According to rev-vdW-DF2//r2SCAN+rVV10, the reaction Cu* + 2 HCl(g) + 2 PMe3(g) → CuCl2(PMe3)2(g) + H2(g) at the added Cu atom (originally bonded to 3 Cu) on Cu(111) with an adatom (1.37 nm² cell) (remark: not checked against measurements) has an overall reaction energy, normalised to the number of atoms removed of -2.14 eV.
According to HSE06-D3(BJ)//r2SCAN+rVV10, the etch step F2(g) → F (on a further H) + F (on a further Si), with the surface's Si-H parted, which frees HF (the first reaction of F2 near the Si-H end group's bond of (*Si)3SiH) on Si(111) covered by 1 ML H (one per top Si atom) (1.15 nm² cell) (remark: not checked against measurements) has a product energy with respect to the separated reactants of -6.78 eV.
At the HSE06 on r2SCAN+rVV10 geometries level, α-PbO2-type TiO2 with 4 Ga for Ti and 2 O vacancies in 8 formula units (lowest arrangement found, stress-free, space group P-1) (remark: not checked against measurements; the α-PbO2-type cell is probably only metastable; the α-PbO2-type cell is partly reconstructed; the α-PbO2-type cell's phonons weren't tested) shows a calculated Eg of 4.47 eV.
According to RPBE//rev-vdW-DF2, H-H bond scission in adsorbed H2 to give 2 H* on Mo(110) precovered by 5.3 Cl nm⁻² (1.12 nm² cell) has a reverse activation energy relative to the separately adsorbed products of 1.08 eV, a transition-state energy referenced to the vapor-phase reactant of 0.22 eV and a transition-state energy relative to that on the clean surface, both referenced to the gas phase of 0.36 eV.
According to optB88-vdW//rev-vdW-DF2, the reaction of adsorbed Si2H6 with adsorbed Cl to form adsorbed SiH3SiH2 and adsorbed HCl on the Si-terminated (111) facet of CoSi2 (remark: not checked against measurements; an adsorbed state has a lower form, perhaps behind a barrier; a bond is so stretched that an adsorbate may be little more than its pieces) has a ΔrE for separately adsorbed species of -0.05 eV.
According to transition-state theory on r2SCAN+rVV10, Mo(C6H6)2 adsorbed on a full inhibitor layer of acetylacetone (enol) (bound by Hacac → C5H7O2* + ½ H2; 2.7 per nm²), less one molecule per cell, on bare (110) face of tungsten (1.48 nm² cell, gas at 10 Pa) (remark: not checked against measurements; a structure isn't fully relaxed; with estimated vibrations) has a lg θeq for molecular adsorption at 250 °C, with no reactions considered of 0.0.
At the HSE06 level, RhSi (Pnma) (remark: not checked against measurements) shows an areal ballistic conductance for transport normal to the (001) plane of 0.232 ×10¹⁵ S/m², an areal ballistic conductance for transport normal to the (100) plane of 0.103 ×10¹⁵ S/m², an areal ballistic conductance for transport normal to the (010) plane of 0.312 ×10¹⁵ S/m², an areal ballistic conductance for transport normal to the (110) plane of 0.276 ×10¹⁵ S/m², an areal ballistic conductance for transport normal to the (101) plane of 0.169 ×10¹⁵ S/m² and an areal ballistic conductance for transport normal to the (011) plane of 0.300 ×10¹⁵ S/m².
According to r2SCAN+rVV10, one Pb atom on free-standing pristine monolayer h-BN (remark: not checked against measurements; assumes that the spin changes freely) has an Eb for penetration through the sheet, from the landing site of 10.75 eV.
According to r2SCAN+rVV10, the reaction Si-H + HF → Si-F + H2 of one molecule with one Si-H bond in amorphous hydrogenated silicon carbide (a-SiC:H) containing 42 at.% hydrogen (Si40C44H60 model) (at one 1.51 Å bond picked as typical, with the attacked Si bonded to 1 H and 3 C, and the leaving H to 1 Si) (remark: this method missed its lab check on reaction energies; the glass is a bond-switching model) has a reaction energy ΔE (from the isolated molecule and bare glass, byproduct released as gas, negative if favorable) of -1.42 eV.
At the transition-state theory on rev-vdW-DF2//r2SCAN+rVV10 level, the reaction Ru(tmm)(CO)3 → C7H5O3Ru* + H* (by C-H scission; Ru(tmm)(CO)3 = tricarbonyl(trimethylenemethane)ruthenium) at a full inhibitor layer of butylphosphonic acid (bound by BuPO3H2 → PC4H10O3* + ½ H2; 5.7 per nm²) on bare (0001) face of ruthenium (1.57 nm² cell, gas at 10 Pa) (remark: not checked against measurements; a surface atom is drawn up, over an unknown barrier; from a constrained structure, not a true saddle; its electronic state is in doubt; the final products' energy is unknown; the reference layer relaxed to a lower form; with estimated vibrations) shows a log10(r_net / s⁻¹) per site at 150 °C, competing reactions neglected of -95.6, a log10(r_net / s⁻¹) per site at 250 °C, competing reactions neglected of -77.5 and a log10(r_net / s⁻¹) per site at 350 °C, competing reactions neglected of -65.3.
At the ωB97M-V/C-PCM//B3LYP-D4 level, the wet-etch reaction in which aqueous H2F3⁻ breaks the Si-Si bond of silicon modeled as a Si(SiH3)(OH)2-SiH3 cluster (3 further explicit waters, etchant at 1 mol/L, associative path) (remark: this method missed its lab check) shows a ΔGRC relative to isolated reactants (T = 25 °C) of 15.7 kJ mol⁻¹, a Gibbs free energy of the first transition state (Si-F bond formation and 3 H transfers) relative to the separated reactants at 25 °C of 51.4 kJ mol⁻¹, a free energy of the adduct intermediate relative to the isolated reactants at 25 °C of 34.3 kJ mol⁻¹, a Gibbs energy at 25 °C of the second activated complex (Si–Si bond scission and 4 hydrogen transfers) taking the separated reactants as zero of 51.4 kJ mol⁻¹ and a ΔG(separated reactants → product complex) at 25 °C of -118.5 kJ mol⁻¹.
At the PBE0-D3(BJ)//ωB97X-D3(BJ) level, the dissociation of an isolated SnHCl molecule into SnCl and H⁻ upon capture of a free electron (remark: not checked against measurements) shows a thermochemical threshold at 0 K of 1.84 eV.